Simulation summary

compound, case, functional, remark, V–N stretching force constant for the nearest N atom [eV/Å²], k_stretch(V–N) for the 2nd–4th closest N atoms to V [eV/Å²]
wurtzite InN, "vanadium at the In position, charge +2", PBEsol, "from a small supercell, whose images affect the defect strongly; the host's gap nearly or wholly closes in this functional", 12.2, 10.6